phonons alone in r2SCAN, at 300 K run on trigonal Sn2AuPt [P-3m1] finished: r2SCAN electron mean free path at 300 K = 7.1 nm
phonons alone in r2SCAN, at 300 K run on rock-salt YP [Fm-3m] finished: r2SCAN electron mean free path at 300 K = 31.5 nm
phonons alone in r2SCAN, at 300 K run on hexagonal Zn5La [P6/mmm] finished: r2SCAN electron mean free path at 300 K = 6.3 nm
phonons alone in r2SCAN, at 300 K run on hexagonal PtLaSi [P-6m2] finished: r2SCAN electron mean free path at 300 K = 3.4 nm